When aqueous [TiCl(OH)4]⁻ (trigonal bipyramidal, singlet) is calculated with ωB97M-V/SMD//B3LYP-D4 with no outer waters, the bond order between titanium and chlorine from Wiberg analysis is 0.36, the lowest Ti–OH WBI is 0.85 and the WBI_max(Ti–OH) is 0.95.